Simulation summary

Cd2Zn2STe3 (R3m) by HSE06 hybrid DFT (remark: doubtful: it includes the strain energy of another functional's geometry) -> formation energy from the elements -0.56 eV per atom